Calculated properties

AlIn2P3 (Pm); HSE06 hybrid DFT; theoretical largest gap near EF: 2.087 eV; theoretical energy gap between occupied and unoccupied states: 2.087 eV